First-principles data

a-InGaZnO4 at a low density of 5.24 g/cm³, O atom (bonded to 2 Ga and 1 Zn at 1.80 to 2.14 Å), defect-free, melt-quenched sample 6 by LAK on r2SCAN geometries (remark: such values missed their lab check; a learned potential made the glass) → electric quadrupole coupling constant C_Q of the O-17 nucleus -3.64 MHz